Within PBEsol, La3Y2LuO9 (P3m1) is found to have an enthalpy of formation of -3.29 eV atom⁻¹.
Within rev-vdW-DF2, Hf3VTe8 (R-3m) is found to have an enthalpy of formation of -0.64 eV atom⁻¹.
La4PSe2S (I4/mmm) was studied in r2SCAN, where its enthalpy of formation equals -2.23 eV atom⁻¹.
Within SCAN, ordered GeSe0.625S0.375 (Cm) (remark: doubtful: it includes the strain energy of another functional's geometry) is found to have an enthalpy of formation of -0.17 eV atom⁻¹.